DFT results

Within DFT (r2SCAN), Se$_{i}$ in Pd$_{16}$B$_{3}$ in #15 is found to have a Se binding energy (one added atom) of -1.53 eV, a volume change on inserting one Se atom of 25.0 Å^3 and a M$_{tot}$(host cell + one Se atom) − M$_{tot}$(host cell) of 0.00 Bohr magnetons.

Interstitial Se in Hg2ZnTe3 in Cc was studied in r2SCAN+rVV10, where its Se binding energy (one added atom) equals -1.06 eV, its volume change on inserting one Se atom equals 26.5 Å^3 and its M$_{tot}$(host cell + one Se atom) − M$_{tot}$(host cell) equals 0.00 Bohr magnetons.

Within DFT (r2SCAN), interstitial Se in Zr7O8N4 in P1 (remark: with the framework broken) is found to have a Se binding energy (one added atom) of -4.47 eV.

Within DFT (r2SCAN), Se$_{i}$ in Ti$_{4}$AlC$_{3}$ in #194 (remark: with the framework broken) is found to have a Se binding energy (one added atom) of -0.64 eV.